{"compound": "shorted metal-ferroelectric-metal structure of Pca2_1 Hf₀.₅Zr₀.₅O₂(001) with Ti-terminated TiN(111) as top and bottom electrodes", "system": "thickness 8 cation planes, ordered alloy, rock-salt TiN strained to the film's in-plane lattice, abrupt single-domain, P relative to the cubic fluorite reference, Nb in place of the metal of the top interface's first electrode plane, P oriented away from the top interface", "method": "LDA on r²SCAN+rVV10 geometries", "remark": "the same calculation in HSE06 missed its lab check; the film became distorted at an interface", "E_C − E_F at the interface that the polarisation points away from [eV]": 0.80, "conduction-band offset from the electrode Fermi level (P toward the interface) [eV]": 0.31, "hole barrier height for polarization directed away from the interface [eV]": 3.15, "hole Schottky barrier height with polarization pointing toward the interface [eV]": 3.64}